Simulation summary

* Tl3AlCl6 in Cmc21: DFT-HSE06 theoretical least direct gap 4.41 eV, theoretical band gap with spin-orbit coupling 4.14 eV
* AgInSnSe<sub>4</sub> in I-4: HSE06+D3 theoretical least direct gap 1.58 eV, density 5.84 g/cm³, energy above competing phases 8 meV/atom
* CdGeAsP in I2<sub>1</sub>2<sub>1</sub>2<sub>1</sub>: DFT-HSE06 theoretical least direct gap 1.05 eV, density 5.07 g/cm³, energy above competing phases 7 meV/atom
* Al2SbP in R3m: DFT-HSE06 theoretical least direct gap 1.11 eV